DFT results

| formula | symmetry | measured | method | result |
|---|---|---|---|---|
| NaCuO | P63/mmc | - | HSE06 | theoretical direct gap Eg^dir 1.72 eV |
| chalcopyrite CuAlSe₂ | - | band gap = 2.7 eV | HSE06 | theoretical band gap Eg 2.33 eV |